Calculated properties

formula & space group & case & method & remark & Fermi contact term for ⁶⁹Ga [MHz] & anisotropic part (A∥ − a_iso)/2 of the ⁶⁹Ga hyperfine interaction [MHz] \\
\hline
β-Ga2O3 & C2/m & Fe on Ga's site, charge 0, spin 5/2, on the Ga site with 6 O at a mean 2.00 Å, about Cs symmetry, nucleus: Ga with 4 O at 1.83 to 1.86 Å, 3.3 Å from the atom with the most spin, mean of 2 alike & hybrid DFT (HSE06) & the isotropic part lacks core polarization & 5.01 & 0.74 \\
zinc-blende GaAs & F-43m & F on As's site, charge +1, spin 1/2, about Cs symmetry, nucleus: Ga with 4 As at 2.45 to 2.47 Å, 4.06 Å from the atom with the most spin & hybrid DFT (HSE06) & this charge is never the stable one; the isotropic part lacks core polarization & 103 & 4.98 \\
wurtzite gallium(III) nitride & - & germanium substitutional on nitrogen, charge +1, spin 1, about C3v symmetry, nucleus: Ga with 3 N at 1.94 Å and 1 Ge at 2.26 Å, 2.26 Å from the atom with the most spin & DD-PBE0 on HSE06 geometries & the isotropic part lacks core polarization & -55.3 & -1.76 \\
zinc-blende gallium(III) phosphide & F-43m & gallium–phosphorus divacancy, charge -1, spin 1/2, about Cs symmetry, nucleus: Ga with 4 P at 2.36 to 2.39 Å, 6.78 Å from the atom with the most spin & DD-PBE0 on HSE06 geometries & this charge is never the stable one; the isotropic part lacks core polarization & 18.9 & 1.77 \\
wurtzite zinc(II) oxide & - & pair made of a gallium substitutional on zinc and a vacant zinc site, charge +1, spin 1, about Cs symmetry, nucleus: Ga with 4 O at 1.81 to 1.90 Å, part of the defect, 4.77 Å from the atom with the most spin & r2SCAN on HSE06 geometries & the isotropic part lacks core polarization; in a test radical the isotropic part was over 25% off the all-electron value & -2.92 & 0.15 \\
InGaZnO4 & P2/m & interstitial F, Ga and Zn ordered in rows, charge +2, spin 3/2, about Cs symmetry, nucleus: Ga with 5 O at 1.89 to 2.10 Å, 1.9 Å from the atom with the most spin & PBEsol on HSE06 geometries & the isotropic part lacks core polarization & -24.2 & -0.32 \\
HZO & Pc & gallium substitutional on hafnium, polar orthorhombic phase, Hf and Zr in alternate (001) planes, charge 0, spin 1/2, about C1 symmetry, nucleus: Ga with 6 O at 1.98 to 2.05 Å, part of the defect, 2.03 Å from the atom with the most spin & DD-PBE0 on HSE06 geometries & a lower, rearranged state exists; the isotropic part lacks core polarization & -76.6 & 0.81 \\